Calculated properties

C (space group Fd-3m), O solute atom at an C lattice site, coherent TB on (111),, in the q = 0 charge state
functional: DFT-r2SCAN
magnetic moment of O at the site nearest the fault plane: 0.00 Bohr magnetons
magnetic moment of O far from the fault: 0.00 Bohr magnetons